- Ta2PbCdO7 (No. 74): HSE06 hybrid DFT ΔE_mix vs. Fd-3m Pb2Ta2O7 and Fd-3m Cd2Ta2O7 -32.74 meV per atom